Computed values

r²SCAN gives In2AuCu5 [I4/mmm] (lattice parameters set to Pd5AuIn2 values) an average nearest-neighbor distance of 2.824 Å and a mean distance between the copper site and the 12 closest atoms of 2.849 Å.
r²SCAN predicts that TiGeO4 [I41/a] (lattice parameters set to HfGeO4 values) has an average nearest-neighbor distance of 1.846 Å and a mean distance between the titanium site and the 8 closest atoms of 2.175 Å.
r²SCAN+D3(BJ) gives Sn2TiSe6 [C2/m] (lattice parameters set to ZrSn2Se6 values) an average nearest-neighbor distance of 2.651 Å and a mean distance between the titanium site and the 6 closest atoms of 2.611 Å.
r²SCAN gives RhHfP [P-62m] (lattice parameters set to TaRhP values) an average nearest-neighbor distance of 2.442 Å and a mean distance between the hafnium site and the 11 closest atoms of 2.784 Å.
r²SCAN predicts that CdHg4Se2Te3 [Imm2] ((010) in-plane biaxial strain of +1%, no out-of-plane cell relaxation) has an average nearest-neighbor distance of 2.781 Å, a shortest Hg–neighbor distance in the first coordination shell of 2.717 Å and a largest Hg–ligand distance in the first coordination shell of 2.853 Å.
r²SCAN gives CdCaBaSe3 [Cmcm] (lattice parameters set to BaCaCdS3 values) an average nearest-neighbor distance of 2.738 Å and an average distance from the Se site to its first coordination shell of 2.817 Å.
r²SCAN predicts that SnCu3 [P63/mmc] ((0001) in-plane biaxial strain of +2%, no out-of-plane cell relaxation) has an average nearest-neighbor distance of 2.634 Å, a shortest Cu–neighbor distance in the first coordination shell of 2.593 Å and a largest Cu–ligand distance in the first coordination shell of 3.054 Å.
r²SCAN gives cubic lithium antimonide ((001) in-plane biaxial strain of +3%, no out-of-plane cell relaxation) an average nearest-neighbor distance of 2.885 Å, a shortest Sb–neighbor distance in the first coordination shell of 2.885 Å and a largest Sb–ligand distance in the first coordination shell of 2.885 Å.